Calculated properties

Within HSE06, AgAl7 (Cmmm) (remark: doubtful) is found to have a DOS within ~0.2 eV of EF of 0.287 states/eV per atom.

Within HSE06, Pt3Au2 (R-3m) (+1.5% shear strain between [11-20] and [0001]) is found to have a DOS within ~0.2 eV of EF of 0.700 states/eV per atom, an elastic strain energy of 0.270 meV per atom and a τ of 0.372 GPa.

Within PBEsol, Mg3PtAl3Si2 (P-62m) is found to have a DOS within ~0.2 eV of EF of 0.216 states/eV per atom, a Voigt–Reuss–Hill shear modulus of 49.20 GPa, a Hill Young's modulus EH of 125.2 GPa, a C11 of 158.5 GPa, a C12 of 50.22 GPa and a C13 of 65.03 GPa.

Within PBEsol, TaWInC (P-6m2) is found to have a DOS within ~0.2 eV of EF of 0.447 states/eV per atom, a Voigt–Reuss–Hill shear modulus of 96.85 GPa, a Hill Young's modulus EH of 249.0 GPa, a C11 of 309.4 GPa, a C12 of 97.84 GPa and a C13 of 156.9 GPa.

Ti4LiCu (Cmmm) (on the lattice of Zr4LiCu) was studied in LDA, where its DOS within ~0.2 eV of EF equals 0.962 states/eV per atom.

LaCuNiGe2 (I-4m2) was studied in optB88-vdW, where its DOS within ~0.2 eV of EF equals 0.463 states/eV per atom.

Rb2SrIn (P4/mmm) was studied in rev-vdW-DF2 (remark: doubtful), where its DOS within ~0.2 eV of EF equals 1.265 states/eV per atom and its mean Fermi speed equals 2.455 10⁵ m/s.

HfNbSi2As2 (P4mm) was studied in PBEsol, where its DOS within ~0.2 eV of EF equals 0.257 states/eV per atom, its Voigt–Reuss–Hill shear modulus equals 101.6 GPa, its Hill Young's modulus EH equals 248.7 GPa, its C11 equals 264.7 GPa, its C12 equals 91.51 GPa and its C13 equals 83.24 GPa.